DFT results

compound & symmetry & system & theory & remark & result \\
\hline
RP-phase Sr$_{2}$TiO$_{4}$ with 1 Ca_Sr per 4 f.u. & - & stress-free, space group Cm & DD-PBE0 on r²SCAN+rVV10 geometries & not checked against measurements & calculated energy gap 3.80 eV \\
HfZrO$_{4}$ & Pc, monoclinic & hydrogen interstitial migration, an ordered alloy, path: the lowest for long-range travel within one plane, charge +1 & GGA-PBEsol & a rival form or path lies close; not checked against measurements & migration volume ΔV$_{m}$ = ∂E$_{m}$/∂P 0.6 Å^3; biaxial strain sensitivity of the activation energy for migration, (001) plane, tension positive -43 meV/%; strain coefficient of the migration energy under uniaxial tension along [100] -21 meV/% \\
reaction Ir(EtCp)(cod)(g) + 1/2 Si2Cl6(g) + 4 H2(g) → IrSi(s) + cyclo[C(CHCH3)CHCHCHCH](g) + 2 C2H4(g) + C2H2(g) + 2 CH4(g) + 3 HCl(g) & - & cod: 1,5-cyclooctadiene & RPBE//rev-vdW-DF2 & this method missed its lab check, putting depositions too far uphill & ΔE$_{rxn}$ (electronic) 1.41 eV; Gibbs free energy of reaction at 200 °C and 1 bar partial pressure of each gas -1.90 eV; Gibbs free energy of reaction at 300 °C and 1 bar partial pressure of each gas -2.59 eV; Gibbs free energy of reaction at 400 °C and 1 bar partial pressure of each gas -3.27 eV \\
amorphous SiO2 of low density & - & one Ar atom & r²SCAN+rVV10 & not checked against measurements; the glass is a bond-switching model & insertion energy at the most favorable site (from the gas phase, negative when bound, median across 5 cells) -0.23 eV; incorporation energy with zero-point correction at the most stable site (from the free gas, negative if exothermic, median over 5 cells) -0.22 eV \\
amorphous InGaZnO4 & - & In atom (with a share of the trapped electrons; neighbours O at 2.10, 2.14 and 2.15 Å; nearest metal In at 2.87 Å; 3.4 Å from the defect) at interstitial H (charge -1; as a hydroxyl; nearest metals Ga at 2.4 Å, Ga at 2.4 Å, Zn at 2.6 Å, Zn at 3.1 Å and Zn at 3.1 Å) & HSE06 on r²SCAN geometries & such values missed their lab check, which had only other elements; a learned potential made the glass; metals trap two of the electrons, and in HSE06 such forms are almost never as stable as charge +1; includes a lasting rearrangement of the glass & ¹¹⁵In quadrupolar coupling constant C_Q -228 MHz; electric field gradient asymmetry parameter 0.37 \\
H2 adsorbed on Al/Ni-terminated NiAl(110) & - & - & RPBE//rev-vdW-DF2 & the same calculation in rev-vdW-DF2 missed its lab check & E$_{ad}$ (negative = bound) 0.01 eV \\
4H-SiC & - & manganese at the silicon position, 4H polytype, charge -2, spin 5/2, on the hexagonal site of Si, about C3v symmetry, nucleus: C with 4 Si at 1.87 to 1.91 Å, 4.79 Å from the atom with the most spin, mean of 3 alike & HSE & - & principal ¹³C hyperfine coupling constant of smallest magnitude 0.98 MHz; intermediate-magnitude principal value of the ¹³C hyperfine tensor 1.00 MHz; principal ¹³C hyperfine coupling constant of largest magnitude 1.65 MHz; core-polarization correction to the ¹³C Fermi-contact hyperfine coupling -0.03 MHz \\
scission of surface-bound Al(CH$_{3}$)I$_{2}$ into surface-bound AlI$_{2}$ and CH$_{3}$ on Mo(321) & - & - & optB88-vdW//rev-vdW-DF2 & the same calculation in rev-vdW-DF2 missed its lab check; only an estimate, as no saddle converged; a reactant or product has no intact minimum & apparent activation energy relative to the gas-phase reactant -2.67 eV \\
NEtMe2 adsorbed on hydroxylated α-Al2O3(0001), with 15.3 bridging OH per nm² & - & non-dissociative adsorption, θ = 0.73 nm⁻² & r²SCAN+rVV10 & - & surface deformation energy 0.05 eV; deformation energy of the adsorbate 0.01 eV; interaction energy of the deformed adsorbate and surface -0.79 eV; nonlocal dispersion component of E$_{ads}$ -0.34 eV \\
scission of surface-bound CH$_{3}$OH into surface-bound CH$_{3}$ and OH on the Al/Rh termination of RhAl(110) & - & - & harmonic transition-state theory on r²SCAN+rVV10//rev-vdW-DF2 & the same calculation in rev-vdW-DF2 missed its lab check on barriers & log₁₀ of the forward rate constant k$_{f}$ (s⁻¹) at 200 °C -1.1; log₁₀ of the forward rate constant k$_{f}$ (s⁻¹) at 300 °C 1.4; log₁₀ of the forward rate constant k$_{f}$ (s⁻¹) at 400 °C 3.2; log10 of the reverse rate constant in s⁻¹ at 300 °C, per site at unit coverages -6.2; log10 γ at 300 °C, γ = reaction probability per gas-surface collision -8.2 \\
reaction Ru(tmm)(CO)2* → Ru(tmm)(CO)* + CO* on Ru(10-11) & - & tmm: trimethylenemethane & rev-vdW-DF2 & this method missed its lab check & activation energy from the adsorbed reactant 0.36 eV \\
gas-phase reaction Hf(MeCp)(OMe)3 → Hf(MeCp)(OMe)2 + OMe & - & - & ωB97M(2)//PBE0-D3(BJ) & not checked against measurements & DH_298 (bond dissociation enthalpy) 467.6 kJ mol⁻¹ \\
interstitial H in amorphous In-Ga-Zn oxide (In:Ga:Zn = 2:1:3) & - & - & HSE06 (relaxed in HSE06) & a learned potential made the glass; not checked against measurements; in r2SCAN it would probably ionise first at some sites & std. dev. of the lowest single-hop energy barrier over sites, H migration among metal sites, charge state -1 0.26 eV \\
Ge-doped polar orthorhombic (Pca2_1) ZrO$_{2}$ with Ge on 6.25% of the cation sites and uncompensated vacancies on 3.12% of the O sites & - & cell and ions relaxed to zero stress, single Zr$_{30}$Ge$_{2}$O$_{62}$ SQS cell, single-domain state, 1 along the long axis, 3 along P measured from the fluorite phase & r²SCAN+rVV10 & not checked against measurements & piezoelectric stress constant e31 -2.02 C/m²; piezoelectric stress constant e32 -2.18 C/m²; piezoelectric stress constant e15 -0.49 C/m²; piezoelectric stress constant e24 0.65 C/m² \\
amorphous indium gallium oxide with an atomic In:Ga ratio of 1:1 & - & Ga atom (bonded to 4 O; 3.78 Å from the defect) at interstitial H (charge +1; as a hydroxyl; nearest metals In at 2.7 Å, Ga at 2.7 Å, In at 2.7 Å, Ga at 2.8 Å and In at 2.9 Å) & r²SCAN & such values missed their lab check; a learned potential made the glass; includes a lasting rearrangement of the glass & ⁷¹Ga C_Q 8.0 MHz; electric field gradient asymmetry parameter 0.15 \\
bare W(110) & - & reaction Mo(NtBu)2(NMe2)2 → Mo(NtBu)(NMe2)2* + NtBu* (Mo(NtBu)2(NMe2)2 = bis(tert-butylimido)bis(dimethylamido)molybdenum) at a full inhibitor layer of trimethoxy(propyl)silane (bound by Si(nPr)(OMe)3 → SiC5H13O2* + CH2O* + ½ H2; 2.0 per nm²), less one molecule per cell,, 1.48 nm² cell, gas at 10 Pa & transition-state theory on rev-vdW-DF2//r²SCAN+rVV10 & not checked against measurements; a higher saddle may lie on the way; the reference layer relaxed to a lower form; with estimated vibrations & log10 of the rate constant from the adsorbed state in s⁻¹ at 250 °C -4.0 \\
P21/c Hf$_{0.5}$Zr$_{0.5}$O$_{2}$ with 6.25% of the cations replaced by Dy, charge-balanced by O vacancies at 1.56% site concentration & - & relaxed lattice parameters and positions (zero stress), one Hf$_{15}$Zr$_{15}$Dy$_{2}$O$_{63}$ SQS, no configurational averaging & r²SCAN+rVV10 & not checked against measurements & min(a$_{pc}$, b$_{pc}$, c$_{pc}$) 5.149 angstrom; pseudocubic lattice parameter b$_{pc}$, with a$_{pc}$ ≤ b$_{pc}$ ≤ c$_{pc}$ 5.210 angstrom; longest pseudocubic axis 5.311 angstrom \\
gaseous PbCl3 & - & name: lead trichloride & ωB97X-D3(BJ) & - & harm. freq. (mode 1/6, ascending) 76 cm^-1; harm. freq. (mode 2/6, ascending) 78 cm^-1; harm. freq. (mode 3/6, ascending) 87 cm^-1; harm. freq. (mode 4/6, ascending) 319 cm^-1; harm. freq. (mode 5/6, ascending) 329 cm^-1; harm. freq. (mode 6/6, ascending) 330 cm^-1 \\
the aqueous oxidation of the Si-Si bond of SiH-Si under the dimer of a nine-atom cage cut from Si(100) and capped with H (a cluster model of silicon) by H2O2 & - & 3 further explicit waters, etchant at 1 mol/L, multistep oxidation & LC-ωPBE-D3(BJ)/SMD//B3LYP-D4 & this method missed its lab check; the change with temperature is unreliable & log₁₀(k$_{TST}$/s⁻¹) per bond (80 °C, [etchant] = 1 M) -11.8 \\
the gas-phase dissociation PF5⁺ (in loosely held pieces) → PF4 + F⁺ & - & - & ωB97M-V//ωB97X-D3(BJ) & not checked against measurements & fragmentation energy at 0 K 9.98 eV \\
the gas-phase dissociation ZrCpCl2 → ZrCl2 + Cp & - & - & B2GP-PLYP-D3(BJ)//ωB97X-D3(BJ) & not checked against measurements & bond dissociation energy at 0 K 4.93 eV \\
gas-phase dissociative ionization e⁻ + Fe(iPr-amd) → Fe⁺ + iPr-amd + 2 e⁻ & - & iPr-amd: N,N'-diisopropylacetamidinato & ωB97M-V//ωB97X-D3(BJ) & not checked against measurements; a ground state's spin is unsure & thermodynamic threshold (T = 0 K) 10.70 eV \\
an isolated pair of neutral V and I atoms & - & lowest electronic state found, relative to the separate atoms & scalar-relativistic PBE0 & not checked against measurements & energy relative to the separated atoms at R = 0.7 Å 637.3 eV; energy relative to the separated atoms at R = 0.8 Å 401.9 eV; energy relative to the separated atoms at R = 0.9 Å 264.8 eV; energy relative to the separated atoms at R = 1 Å 176.6 eV; energy relative to the separated atoms at R = 1.1 Å 116.7 eV; energy relative to the separated atoms at R = 1.2 Å 77.15 eV \\
a-In–Ga–Zn–O with cation ratio In:Ga:Zn = 1:1:4 & - & O atom (bonded to 2 In and 2 Zn; 3.58 Å from the defect) at interstitial H (charge -1; as a hydroxyl; nearest metals Ga at 2.4 Å, Zn at 2.5 Å, Zn at 2.6 Å, Ga at 2.8 Å and Ga at 3.0 Å) & r²SCAN & such values missed their lab check; a learned potential made the glass; it may ionize in a larger cell; metals trap two of the electrons, and in HSE06 such forms are almost never as stable as charge +1 & ¹⁷O quadrupolar coupling constant C_Q -2.70 MHz; electric field gradient asymmetry parameter 0.64 \\
bare (111) face of platinum & - & reaction Hf(NMe2)4 → C8H23HfN4* + H* (by C-H scission; Hf(NMe2)4 = tetrakis(dimethylamido)hafnium) at a full inhibitor layer of aniline (bound by aniline → aniline*; 1.8 per nm²), at a gas pressure of 10 Pa, in a 1.67 nm² simulation cell & transition-state theory on rev-vdW-DF2//r²SCAN+rVV10 & not checked against measurements; assumes that the H is carried off; with estimated vibrations & base-10 logarithm of the per-site net rate in s⁻¹ at 150 °C, assuming no competing reactions -5.2; base-10 logarithm of the per-site net rate in s⁻¹ at 250 °C, assuming no competing reactions -5.3; base-10 logarithm of the per-site net rate in s⁻¹ at 350 °C, assuming no competing reactions -5.4 \\
the aqueous equilibrium [Ni(HO2)2(H2O)4] + HO2⁻ ⇌ [Ni(HO2)3(H2O)3]⁻ + H2O & - & ligand, in any protonation state: peroxide & ωB97M-V/C-PCM//B3LYP-D4 with no outer waters & the same calculation in ωB97M-V/SMD missed its lab check & log10 of the complex formation constant at 25 °C 11.6 \\
amorphous In-Ga-Zn oxide (In:Ga:Zn = 3:1:1) & - & In atom (bonded to 6 O; to 5 O without the defect; 2.74 Å from the defect) at interstitial H (charge -1; as a hydroxyl; nearest metals In at 2.7 Å, In at 2.7 Å, In at 3.0 Å, In at 3.3 Å and In at 3.5 Å) & HSE06 on r²SCAN geometries & such values missed their lab check, which had only other elements; a learned potential made the glass; it may ionize in a larger cell; metals trap two of the electrons, and in HSE06 such forms are almost never as stable as charge +1 & ¹¹⁵In quadrupolar coupling constant C_Q 323 MHz \\
gas-phase reaction Te(OH)2 → Te(OH) + OH & - & - & ωB97M(2)//PBE0-D3(BJ) & not checked against measurements & DH_298 (bond dissociation enthalpy) 289.8 kJ mol⁻¹ \\
h-BN-like layered hexagonal ZnO (layers held flat) & - & in-plane cell vectors of the wurtzite phase's (0001) plane scaled by -2% biaxial strain & DFT-LDA & not checked against measurements & ΔE vs. wurtzite film 404.8 meV per formula unit \\
SiOₓ (amorphous, x = 1.75, cell formula Si$_{40}$O$_{70}$) & - & reaction Si-O + HF → Si-F + H-O of one molecule with one Si-O bond, lowest among the bonds of this kind examined & r²SCAN+rVV10 & barely checked against measurements; the glass is a bond-switching model; probably about 0.2 eV too low, to judge by coupled cluster on molecules & energy of the transition state with respect to the separated reactants (free molecule and glass) 0.16 eV \\
Ir & Fm$\bar{3}$m, cubic & free-standing [110] NW (diameter 1.24 nm), 23 atoms in one repeat length & r²SCAN & magnetic here, unlike the bulk, perhaps spuriously & average bond length change upon relaxation from the ideal cut -1.3 %; maximum transverse internuclear separation d$_{max}$ in the wire 11.5 angstrom \\
CH3Cl adsorbed on Si-terminated HfSi(210) (axes b < c < a) & - & - & detailed balance with unit sticking on RPBE//rev-vdW-DF2 & the same calculation in rev-vdW-DF2 missed its lab check on binding energies & log10(k$_{d}$/s⁻¹) for desorption at 200 °C 13.3; log10(k$_{d}$/s⁻¹) for desorption at 300 °C 13.5; log10(k$_{d}$/s⁻¹) for desorption at 400 °C 13.7 \\